Simulation summary

Calculations on an interstitial Ag atom in amorphous hydrogenated silicon carbonitride, a-SiCN:H, containing 39 at.% H (most stable site in each amorphous cell, cell-averaged) with r2SCAN+rVV10 on r2SCAN geometries (remark: not checked against measurements; the glass is a bond-switching model) yield a transition level above valence band (+1/-1) of 1.85 eV.
Calculations on an O atom (bonded to 2 Ga and 1 Zn; 2.86 Å from the defect) at an O vacancy holding two H (charge +2; as one H on metal and a hydroxyl; the missing O was bonded to 2 Ga and 1 Zn; nearest metals Ga at 1.9 Å, Ga at 1.9 Å, Ga at 3.5 Å, Zn at 3.8 Å and Ga at 3.8 Å) in Ga-Zn-O in the amorphous phase (Ga:Zn at. ratio 1:1) with r2SCAN (remark: such values missed their lab check; a learned potential made the glass; includes a lasting rearrangement of the glass) yield a quadrupole coupling C_Q of ¹⁷O of 5.76 MHz and a field-gradient asymmetry η of 0.10.